DFT results

Formula & Space group & Theory & Result \\
\hline
Li2PbGeS4 & I-42m & r2SCAN+rVV10 & atomic volume 20.6 Å^3/atom \\
Cu3Au-type Pt₃Sn & - & r2SCAN meta-GGA & density 17.92 g/cm³; ΔE vs. competing phases -48 meV per atom; cohesive energy of the solid 5.47 eV/atom; N(EF) 0.30 per eV per atom \\